First-principles data

compound, symmetry, case, theory, remark, ²⁷Al Fermi contact coupling A_iso [MHz], ²⁷Al anisotropic hyperfine constant b (A∥ = a + 2b) [MHz]
α-aluminum oxide, "R-3c, rhombohedral", "(F(O)–Zr(Al)) defect complex, charge -1, spin 1/2, about C1 symmetry, nucleus: Al with 5 O at 1.81 to 2.06 Å, 2.67 Å from the atom with the most spin", DD-PBE0 on HSE06 geometries, the isotropic part lacks core polarization, 104, 8.60
wurtzite aluminum nitride, -, "Cr(Al), charge +2, spin 1/2, about Cs symmetry, nucleus: Al with 4 N at 1.87 to 1.97 Å, 3.16 Å from the atom with the most spin, mean of 2 alike", PBEsol on HSE06 geometries, the isotropic part lacks core polarization, 15.2, 1.57